DFT results

| crystal | system | functional | Ti–O(ligand) Wiberg bond index | smallest Ti–O(hydroxide) Wiberg bond index (WBI) | highest WBI among the Ti–OH bonds | lowest Ti–H2O bond order (Wiberg) | maximum Ti–OH₂ Wiberg bond index |
|---|---|---|---|---|---|---|---|
| [Ti(H$_2$PO$_2$)(OH)$_3$(H$_2$O)$_2$] in water | distorted octahedral, singlet, ligand bound by 1 O; ligand, in any protonation state: hypophosphite | ωB97M-V/SMD//B3LYP-D4 with no outer waters | 0.50 | 0.95 | 1.00 | 0.22 | 0.26 |